compound; symmetry; case; functional; theoretical band gap [eV]
GaBN₂; Aem2, no. 39; -; r2SCAN+rVV10; 3.0
LiGe₂P₃; Imm2, no. 44; -; hybrid DFT (HSE06); 0.9
KAgC₂N₂; R-3m, no. 166; -1% uniaxial strain along [1-100]; hybrid DFT (HSE06); 4.6
ordered Sn₂Ge₂H₃Cl₅; P-1, no. 2; -; HSE06+D3; 3.6
Nb2Pt2S7Te; Pm; -; DFT (r2SCAN); 0.2
Ge₂Si₃C₂; R3m, no. 160; at 3 GPa; DFT (r2SCAN); 0.0
Cr₃Mo₅; Im-3m, no. 229; -; r2SCAN+rVV10; 0.0
NbMoSe₄; R3m, no. 160; at 2 GPa; r2SCAN+D3(BJ); 0.0